Calculated properties

Ag₃Mn₂O₈ in C2/m, no. 12
functional: r2SCAN meta-GGA
net magnetic moment μ: 0.08 μB per atom

1T-tantalum carbosulfide in P3̄m1, no. 164
functional: r2SCAN+rVV10
net magnetic moment μ: 0.00 μB per atom

Rb₂K₇Cl₁₁ in P2/m, no. 10
functional: r2SCAN+rVV10
net magnetic moment μ: 0.00 μB per atom

Cs₂BaCl₄ in I4̄2d, no. 122
functional: r2SCAN+rVV10
net magnetic moment μ: 0.00 μB per atom

KCuMn3S4 in Cmme
functional: DFT (PBE)
net magnetic moment μ: 0.00 μB per atom

Cu₂ZnTiS₄ in Pma2, no. 28
functional: r2SCAN meta-GGA
net magnetic moment μ: 0.00 μB per atom

LiCo₂Mn₃O₈ in Cm, no. 8
functional: r2SCAN meta-GGA
net magnetic moment μ: 0.00 μB per atom

EuIrPt in Imma
functional: r2SCAN meta-GGA
net magnetic moment μ: 2.21 μB per atom

LaPdSn in Imm2, no. 44
functional: r2SCAN meta-GGA
net magnetic moment μ: 0.00 μB per atom

Co2TiTa2Te4 in P-3m1
functional: r2SCAN+rVV10
net magnetic moment μ: 0.00 μB per atom

Li₂Fe₃Ni₉P₇ in P6̄, no. 174
functional: r2SCAN meta-GGA
net magnetic moment μ: 0.00 μB per atom

PtTeSe in P2₁, no. 4
functional: r2SCAN+D3
net magnetic moment μ: 0.00 μB per atom

Sr₂TmNbO₆ in Imm2, no. 44
functional: HSE06 hybrid DFT
remark: 4f moments left out
net magnetic moment μ: 0.00 μB per atom

Sc₂Al in P6̄2c, no. 190
functional: r2SCAN meta-GGA
net magnetic moment μ: 0.34 μB per atom

YPt4Al4 in P4/nmm
functional: r2SCAN meta-GGA
net magnetic moment μ: 0.00 μB per atom

TaNb3Re3Os2 in I4mm
functional: r2SCAN meta-GGA
net magnetic moment μ: 0.00 μB per atom

MgRh7H2 in Fm-3m
functional: r2SCAN meta-GGA
net magnetic moment μ: 0.00 μB per atom

Ag₄ZrS₄ in P4̄3m, no. 215
functional: HSEsol
net magnetic moment μ: 0.00 μB per atom

NaSr₂Pd₃Zn₂ in Cmcm, no. 63
functional: r2SCAN meta-GGA
net magnetic moment μ: 0.00 μB per atom

BeZn₂P₂ in P4₂/nmc, no. 137
functional: r2SCAN+rVV10
net magnetic moment μ: 0.00 μB per atom

Mg₃MnSe₄ in P4̄m2, no. 115
functional: r2SCAN+rVV10
net magnetic moment μ: 0.00 μB per atom

AgZn₂BS₄ in I4̄2m, no. 121
functional: r2SCANh
net magnetic moment μ: 0.00 μB per atom

ZrH₂B₂O₄ in P4̄m2, no. 115
functional: r2SCAN+D4
net magnetic moment μ: 0.00 μB per atom

LaNi₂O₄ in I4₁/a, no. 88
functional: DFT (PBE)
net magnetic moment μ: 0.14 μB per atom